Calculations on PtMoSe4 in C2/m, no. 12 with r2SCAN+rVV10 yield a formation energy of -0.33 eV per atom.

Calculations on a two-dimensional structure of HfS2 with r2SCAN meta-GGA yield a hole mass (harmonic mean over directions) of 0.269 m_e.

Calculations on YGa3 in Pm-3m, no. 221 (ε_biax = -2% in the (001) plane) with GGA-PBEsol yield a calculated band gap of 0.00 eV.

With r2SCAN meta-GGA, we obtain for MnRh2Al in P4/mmm a volume of 13.5 Å³ per atom.

Calculations on Ga4Al3P4As3 in Imm2 with PET-OMat-S (machine-learned potential) (remark: without LO-TO splitting) yield a highest zone-center phonon of 441 cm⁻¹.

With HSE06+D3(BJ), we obtain for HgSbAs in C2/m (remark: doubtful: it includes the strain energy of another functional's geometry) a formation energy of 0.15 eV per atom.

With r2SCAN meta-GGA, we obtain for NaBBr4 in Cmcm, no. 63 a density of 3.229 g/cm³, a mean distance to the nearest neighbour of 2.187 Å, a lattice constant a of 9.734 Å, a lattice constant b of 7.397 Å, a lattice constant c of 10.10 Å and a mean distance from the Br site to its first shell of neighbours of 2.027 Å.

With GGA-PBEsol, we obtain for SnSi2 in Pmna, no. 53 (+1% strain applied along the [010] axis) a volume of 24.0 Å³ per atom.

Calculations on CdSn5Te6 in C2/m (+3% biaxial strain in the (001) plane, other dimensions held) with HSE06 hybrid DFT yield a calculated band gap of 0.00 eV.

Calculations on KC2N2I in C2/m, no. 12 (+2% uniaxial deformation along [010], cell otherwise fixed) with GGA-PBEsol yield an energy relative to the unstrained cell of 0.185 meV/atom and a uniaxial stress, positive in tension of 0.227 GPa.

Calculations on Hg2Be3Se3Te2 in Cm (+2% uniaxial strain along [010], other dimensions held) with HSE06 hybrid DFT yield a mean distance to the nearest neighbour of 2.380 Å, a shortest distance from Be to its first shell of neighbours of 2.212 Å and a longest distance from Be to its first shell of neighbours of 2.496 Å.

With r2SCAN+D3(BJ), we obtain for C2H6Cl2SO in P21, no. 4 a formation energy of -0.31 eV per atom.

With r2SCAN meta-GGA, we obtain for NaGeP in P63mc, no. 186 a formation energy of -0.37 eV per atom.

Calculations on cubic perovskite BaTiO3 (under 4 GPa) with B3LYP yield a calculated smallest direct gap of 3.654 eV. Measurements on BaTiO3 (Pm-3m) at ambient pressure find a band gap of 3.41 eV (thermal gap from high-temperature equilibrium conductivity (above 600 C), conductivity minimum vs PO2).

Calculations on Ti3PtAu2 in P4/mmm, no. 123 with PBEsol+DMFT yield a largest lasting moment of a d shell in the paramagnet of 0.607 μB, a largest instantaneous moment of a d shell of 1.751 μB and a mass enhancement of the quasiparticles of 1.403.

Calculations on Ca2SnMg2Se5 in I4mm, no. 107 (in the unit cell of Pb2SnMg2Se5) with r2SCAN meta-GGA yield a calculated smallest direct gap of 0.747 eV.

With TM, we obtain for Ru2Si in P-62m a calculated band gap of 0.00 eV.

Calculations on Pd2Cu2Sn in C2/m, no. 12 with GGA-PBEsol yield a formation energy of -0.28 eV per atom.

With r2SCAN+SOC, we obtain for Rh2GaAs in Pmc21, no. 26 a density of states within about 0.2 eV of the Fermi level of 0.453 states/eV per atom.

With DFT-LDA, we obtain for C7BrF4N in Pna21 (at 4 GPa) an electron effective mass of 2.51 electron masses.

With rev-vdW-DF2, we obtain for MnGeTe3 in R-3, no. 148 (FM spin arrangement) a lattice constant a of 6.887 Å, a lattice constant c of 19.75 Å, a density of 6.270 g/cm³ and a mean distance to the nearest neighbour of 2.630 Å.

Calculations on Ti2ScN in R-3m, no. 166 with optB88-vdW yield a volume of 14.9 Å³ per atom.

With GGA-PBEsol, we obtain for Ba4Ga6O12S in I-43m, no. 217 a volume of 19.8 Å³ per atom.

With HLE17, we obtain for LaCoSi2 in Cmcm a density of states within about 0.2 eV of the Fermi level of 0.589 states/eV per atom, a spin polarisation near the Fermi level of 8.61 % and a largest spin moment on one atom of 0.783 μB.